{"compound": "AlTi₃", "space_group": "No. 194", "method": "HSE12", "calculated energy band gap [eV]": 0.00, "experiment": "band gap 0 eV (metallic, no gap)"}
{"compound": "Bi₂Zn₂CaBaH₂", "space_group": "No. 6", "system": "(2+2) SL", "method": "DFT (r2SCAN)", "calculated energy band gap [eV]": 0.77}
{"compound": "Ni₂PtCoIr₄", "space_group": "No. 115", "system": "(1+1) SL", "method": "HSE12s+SOC", "calculated energy band gap [eV]": 0.00}
{"compound": "AlTaSi", "space_group": "No. 31", "system": "(2+2) SL", "method": "sX-LDA", "calculated energy band gap [eV]": 0.00}
{"compound": "RhPtCa₂Si₂", "space_group": "No. 115", "system": "(1+1) SL", "method": "hybrid DFT (HSE06)", "calculated energy band gap [eV]": 0.00}
{"compound": "Pd₂Ti₂SiGe", "space_group": "No. 26", "system": "(4+4) SL", "method": "mBEEF", "calculated energy band gap [eV]": 0.00}
{"compound": "AuPt₃", "space_group": "No. 221", "method": "TM", "calculated energy band gap [eV]": 0.00}
{"compound": "PNBr2", "space_group": "Cmc21", "method": "MS1", "calculated energy band gap [eV]": 4.16}